TASK on r2SCAN geometries run on iodine-doped ZnSe (F-43m) with a dopant concentration of 3.4×10²⁰ atoms/cm³ (1.56% of the selenium replaced), periodic array of neutral dopants, at the undoped r2SCAN lattice, no spin-orbit coupling (remark: not checked against measurements) finished: rigid-band E_F − E_CBM of the pure host at equal electron concentration = 0.766 eV, DOS(E_F) of the pristine host under equivalent rigid-band electron doping = 9.4e+20 per eV per cm³
HSE06 hybrid DFT run on 4H-silicon carbide [P63mc, no. 186], B substituting for C complexed with Mg substituting for Si (B_C–Mg_Si), 4H polytype, charge 0, spin 1/2, on the hexagonal site of Si and the quasi-cubic site of C, about C1 symmetry, nucleus: Si with 4 C at 1.86 to 1.89 Å, 1.86 Å from the atom with the most spin, the higher in isotropic coupling's size of 2 such (remark: this charge is never the stable one) finished: N↑ − N↓ in the atom's Voronoi cell = 0.004 electrons, site-projected net spin of s character (PAW sphere) = -0.003 electrons, N_p↑ − N_p↓ in the atom's PAW sphere = -0.005 electrons, d-orbital spin population in the atom's PAW sphere = 0.010 electrons
PBEsol on HSE06 geometries run on germanium, S on a lattice site complexed with the vacancy (S_Ge–Vac_Ge), at the measured lattice, charge +1, spin 1/2, about Cs symmetry, nucleus: S with 3 Ge at 2.41 Å, part of the defect, 3.95 Å from the atom with the most spin (remark: probably depends on the cell's size; sensitive to the k-mesh) finished: ³³S NQCC = 20.6 MHz, N↑ − N↓ in the atom's Voronoi cell = 0.005 electrons
HSE06 hybrid DFT run on alpha-Al2O3 [R-3c], Cl on O's site next to N on O's site, charge +1, spin 1/2, about C1 symmetry, nucleus: Cl with 4 Al at 2.15 to 2.32 Å, part of the defect, 2.61 Å from the atom with the most spin finished: ³⁵Cl NQCC = 13.9 MHz, asymmetry parameter of the electric-field-gradient (EFG) tensor = 0.74, N↑ − N↓ in the atom's Voronoi cell = 0.054 electrons, site-projected net spin of s character (PAW sphere) = 0.004 electrons, N_p↑ − N_p↓ in the atom's PAW sphere = 0.039 electrons, d-orbital spin population in the atom's PAW sphere = 0.005 electrons
rev-vdW-DF2 run on loss of one H atom from adsorbed CH3N(CH2)CH3 to the surface, forming CH3N(CH2)CH2* and H*, on Al-terminated NiAl(100) (remark: not checked against measurements) finished: surface reaction energy ΔE, each adsorbate in its own cell = -0.65 eV
r2SCAN-D4//ωB97X-D3(BJ) run on gas-phase reaction RuCp2 + Si(NH2)(OSiH3)3 → Ru(NH2)Cp + Si(OSiH3)3(cyclo[CHCHCHCHCH]), second reactant: a molecular model of an amino group on oxide; surface modeled: silicon oxynitride (remark: not checked against measurements) finished: enthalpy of reaction at 298 K = 326.2 kJ/mol
HSE06 ΔSCF on r2SCAN geometries run on ordered Hf0.5Zr0.5O2 [Pc, no. 7], La substituting for Hf complexed with a H interstitial (La_Hf–H_i), polar orthorhombic phase, Hf and Zr in alternate (001) planes, charge -2, atom: Zr with 7 O at 2.01 to 2.29 Å and 1 H at 2.02 Å, 2.0 Å from the defect (remark: such values missed their lab check, which had only other elements) finished: ΔE_B(Zr 3d) relative to the perfect crystal = -0.72 eV
r2SCAN meta-GGA run on tungsten [Im-3m, no. 229], ordered alloy formed by replacing 1 out of every 16 W atoms with Ge, neutral W15Ge cell of symmetry Pm-3m finished: mean a-axis lattice parameter in terms of the host cell = 3.159 Å